Simulation summary

Na6VH8 (space group Fm-3m) by r2SCAN → V quadrupolar coupling constant CQ (absolute value) 0.015 MHz, position of the highest-frequency peak in the vanadium NQR spectrum 0.003 MHz
BaAgTeSe3 (space group P21/m) by r2SCAN+rVV10 → Vzz(Te) -48.3 ×10²¹ V/m², quadrupole asymmetry parameter for tellurium 0.42
SrNiPdBi2 (space group P21/m) by r2SCAN → average QTAIM charge of Sr 1.42 e, average QTAIM charge of Ni -0.37 e, average QTAIM charge of Pd -0.60 e, average QTAIM charge of Bi -0.22 e
ScMgZr2N (space group P4/mmm) by r2SCAN → interband ε2 at 3 eV 12, interband ε2 at 5 eV 5.9
Fr3GeF7 (space group P4/mbm) by r2SCAN → n(Ge 4s) per atom summed over filled states 0.5, VBM-referenced center of mass of the occupied Ge 4s partial DOS -8.00 eV, n(Ge 4p) per atom summed over filled states 0.7, VBM-referenced center of mass of the occupied Ge 4p partial DOS -5.24 eV, n(F 2p) per atom summed over filled states 5.7, VBM-referenced center of mass of the occupied F 2p partial DOS -2.86 eV
CsRb2Pb2F7 (space group C2/m) by r2SCAN → heat of formation -2.70 eV per atom
BaZrP2 (space group R-3m) by r2SCAN+rVV10 → heat of formation -1.37 eV per atom
HfIrZn (space group Cmcm) by r2SCAN → Hf-5d N(EF) per eV per Hf atom 0.42, Ir-5d N(EF) per eV per Ir atom 0.18, Zn-3d N(EF) per eV per Zn atom 0.010
MgNiPt2 (space group P4/mmm) by r2SCAN → Ni quadrupolar coupling constant CQ (absolute value) 23.6 MHz, position of the highest-frequency peak in the nickel NQR spectrum 11.8 MHz
Na2LiP3O9·4H2O (space group P-1) by r2SCAN → G 16.4 GPa, tensile modulus 41.9 GPa, negative ratio of transverse to axial strain 0.28, ρ 2.11 g/cm³, K 29.9 GPa, Ranganathan–Ostoja-Starzewski anisotropy index 0.50
LaNiRhIn2 (space group P4/nmm) by r2SCAN → real part of the dielectric constant at a wavelength of 633 nm -3.8, dielectric loss factor ε″ at 633 nm wavelength 19
Y3In3TiSe8 (space group R-3m) by r2SCAN+rVV10 (remark: metallic, and in good metals electrons carry most of the heat) → Pugh's ratio B/G 1.39, longitudinal acoustic velocity 3.72 km/s, shear wave velocity 2.25 km/s, mean sound velocity vm 2.49 km/s, ΘD 244 K, theoretical minimum κL 0.50 W/mK
Rb2CePaSe4 (space group P2/m) by r2SCAN+rVV10 → ρλ figure of merit along the worst transport axis 166 ×10⁻¹⁶ Ω m², current spin polarization 98 %
LaFeZn11 (space group C2/m) by r2SCAN → maximum spin moment within an atomic sphere 2.73 μ_B
MoNi12Sn3 (space group P4/mmm) by r2SCAN → Mo-4d N(EF) per eV per Mo atom 1.82, Ni-3d N(EF) per eV per Ni atom 0.52, Sn-5s N(EF) per eV per Sn atom 0.014, Sn-5p N(EF) per eV per Sn atom 0.29
ScC (space group Pnma) by r2SCAN → average QTAIM charge of Sc 1.64 e, average QTAIM charge of C -1.64 e
NbMoCo (space group Fddd) by r2SCAN → heat of formation 0.03 eV per atom
YBr2Cl (space group C2/m) by r2SCAN+rVV10 → valence band DOS mass 2.4 m₀, valence-band effective DOS at 300 K 9.1e+19 cm^-3, energy separation between the two highest valence bands 0.17 eV
Cs3Tb3PuS8 (space group R-3m) by r2SCAN+rVV10 → VBM offset between the two spin channels 0.42 eV, CBM offset between the two spin channels 1.14 eV
NbRuAs (space group F-43m) by r2SCAN → electron density-of-states effective mass 0.65 m₀, effective density of states for electrons at T = 300 K 1.3e+19 cm^-3, CB1–CB2 separation 1.35 eV, effective mass (holes) 0.64 m₀, valence band DOS mass 2.6 m₀, valence-band effective DOS at 300 K 1e+20 cm^-3
KAgHfF6 (space group P312) by r2SCAN → Vzz(K) 0.49 ×10²¹ V/m², quadrupole asymmetry parameter for potassium 0.00, K quadrupolar coupling constant CQ (absolute value) 0.707 MHz, position of the highest-frequency peak in the potassium NQR spectrum 0.354 MHz, Vzz(Ag) 3.81 ×10²¹ V/m², quadrupole asymmetry parameter for silver 0.00
FeAlGe (space group P4/nmm) by r2SCAN → magnetic moment per atom 0.00 μB/atom
ScCo2NiC (space group P4/mmm) by r2SCAN → shortest Ni–C bond length 1.91 Å, shortest Co–C bond length 1.93 Å, shortest Sc–Co bond length 2.72 Å
Hf2N (space group P-3m1) by r2SCAN → unscreened plasma energy of the conduction electrons 4.20 eV, minimum principal-axis bare plasma energy ħω_p,min 4.06 eV, lowest volume plasmon energy Ep 16.81 eV, opaque-surface solar absorptance α_sol 53 %, VLT (10 nm film) 33 %, width of the hyperbolic frequency range 0.00 eV
CaZrWO6 (space group P-31c) by r2SCAN shifted to the HSE06 gap → refractive index at 589 nm (E ⊥ c) 2.15, c-axis refractive index at 589 nm 1.99
Cs2BeS2 (space group P21/c) by r2SCAN+rVV10 shifted to the HSE06 gap → static index of refraction (electronic only) 1.88, clamped-ion dielectric permittivity ε(∞) 3.55, real refractive index (589 nm) 1.94, Δn(λ → ∞) 0.051, refractive-index anisotropy at 589 nm 0.060, Abbe coefficient 22
RuCuZn2 (space group Fm-3m) by r2SCAN → reflectivity (450 nm) 48 %, reflectivity (550 nm) 48 %, reflectivity (633 nm) 53 %, reflectivity (650 nm) 55 %
GeO2 (space group C2/c) by r2SCAN → conduction-band effective mass 0.50 m₀
ZnAlMoO4 (space group Cmcm) by r2SCAN+U shifted to the HSE06 gap → direct absorption onset at α = 1 μm⁻¹ 3.90 eV, computed absorption onset energy minus bandgap 1.28 eV, direct absorption onset at α = 10 μm⁻¹ 4.61 eV, absorption coefficient at 589 nm from direct transitions 0.00 per μm, limiting efficiency of a 0.5-micrometre-thick solar cell based on the direct absorption spectrum 0.9 %
Fr2O2 (space group Immm) by r2SCAN + SOC → energy separation of the spin-split valence bands 0.00 meV, k-linear spin-splitting coefficient of the valence band 0.00 eV Å, energy separation of the spin-split conduction bands 0.00 meV, spin-splitting parameter α of the conduction band 0.00 eV Å
Mg9In2Ga (space group P4/mmm) by r2SCAN → real part of the dielectric constant at a wavelength of 633 nm -29, dielectric loss factor ε″ at 633 nm wavelength 17
BiCrTeO6 (space group P-31c) by r2SCAN+U → Vzz(Bi) -11.5 ×10²¹ V/m², quadrupole asymmetry parameter for bismuth 0.01, Bi quadrupolar coupling constant CQ (absolute value) 118 MHz, position of the highest-frequency peak in the bismuth NQR spectrum 19.6 MHz, Vzz(Cr) 0.87 ×10²¹ V/m², quadrupole asymmetry parameter for chromium 0.01